formula	theory	remark	single-path hopping rate in the most favourable direction at 25 °C [s⁻¹]	single-path hopping rate in the most favourable direction at 100 °C [s⁻¹]	single-path hopping rate in the most favourable direction at 250 °C [s⁻¹]	single-path hopping rate in the most favourable direction at 400 °C [s⁻¹]
a single In adatom on Cu(110)	transition-state theory on PBEsol with r²SCAN+rVV10's prefactor	the same calculation in r2SCAN+rVV10 missed its lab check on barriers	3.5e+08	1.9e+09	1.3e+10	3.7e+10